First-principles data

Task: estimate the harmonic transition-state theory on optB88-vdW//rev-vdW-DF2 result for the reaction SiH2I2* → SiH2I* + I* on Si-terminated CoSi2(111) precovered with 3.6 CO per nm² (1.12 nm² cell) (remark: the same calculation in rev-vdW-DF2 missed its lab check on clean surfaces' barriers; any barrier to entering the layer is left out).
Answer: log10 of the reactive sticking probability at 300 °C, assuming no blocking by the layer -2.6

Q: What does DD-RSH-CAM give for Be_Ge in alpha-quartz GeO2 in P3121 (remark: not converged with the cell's size; the host's gap may be too wide)?
A: The (+2/+3) charge transition level above the VBM is 2.41 eV, the (+2/+3) charge transition level below the CBM is 5.97 eV, the (0/+2) charge transition level above the VBM is 3.76 eV and the (0/+2) charge transition level below the CBM is 4.62 eV.

Task: estimate the ωB97M-V/SMD//B3LYP-D4 with no outer waters result for [Ce(C2H3O2)(OH)(H2O)6]²⁺ in aqueous solution (tricapped trigonal prismatic, singlet, ligand bound by 2 carboxyl O; ligand, in any protonation state: acetate).
Answer: HOMO eigenvalue -11.093 eV, LUMO level (possibly a diffuse orbital) -2.026 eV, continuum solvation free energy ΔG_solv -887.3 kJ mol⁻¹ and magnitude of the dipole moment with the center of mass as origin 9.72 D

Task: estimate the r2SCAN ΔSCF on r2SCAN+rVV10 geometries result for a Hf atom (bonded to 4 Br, and to 4 O of the surface) of intact adsorbed HfBr4 on hydroxylated anatase TiO2(001) slab with 4.7 terminally bound OH per nm² of surface (adsorbate coverage of 0.78 per nm²) (remark: not checked against measurements; the real surface's full reconstruction is left out; less sure for a transition metal in a compound).
Answer: hafnium 4f7/2 core-electron binding energy shift (ΔCEBE) from Hf bonded to 4 Br in gaseous HfBr4 -1.49 eV, initial-state term of ΔE_B(Hf 4f7/2) relative to Hf attached to 4 Br in HfBr4 gas -0.22 eV and electronic relaxation part of the hafnium 4f7/2 XPS shift, referenced to Hf attached to 4 Br in HfBr4 vapour -1.27 eV

Task: estimate the r2SCAN on r2SCAN+rVV10 geometries result for the reaction Ta-O + HCl → Ta-Cl + H-O of one molecule with one Ta-O bond in amorphous Ta2O5 (at the bond with the lowest transition state found) (remark: barely checked against measurements; a learned potential made the glass; probably about 0.2 eV too low, to judge by coupled cluster on molecules; the search is unsure in glasses with a metal; the molecule may have easier ways to react; the attacked bond doesn't fully break; a higher saddle may lie on the way).
Answer: activation energy relative to the molecule's lowest-energy state next to the bond 0.24 eV

Task: estimate the r²SCAN result for interstitial N next to a vacancy of Al in Al2Y in Fd-3m.
Answer: ΔV_rel, 192-site supercell 6.5 Å³, d_min(defect–Al) 1.86 Å, N defect to vacant-site-center distance 3.03 Å and Bader charge of the N defect atom -2.28 e

Task: estimate the r2SCAN ΔSCF on r2SCAN+rVV10 geometries result for a C atom (in C2H6N; bonded to 3 H and N; one of 2 alike) of the adsorbed product of the step Zr(NMe2)4 → Zr(NMe2)3* + NMe2* on bare wurtzite ZnO(10-10) (coverage 0.75 per nm²) (remark: its lab check passed, but had no case like this; the product may have lower forms).
Answer: E_B(C 1s) (adsorbate-free surface E_vac = 0, calibrated to one experimental line) 290.21 eV

Task: estimate the r2SCAN+rVV10 result for initially bare Ru(10-10), after adsorbing 4.4 F per nm² (0.92 nm² cell) (remark: its electronic state is in doubt; r2SCAN+rVV10's magnetism here may be an artefact; this method missed its lab check on level shifts).
Answer: Φ 6.07 eV and work-function difference, modified minus unmodified surface 1.21 eV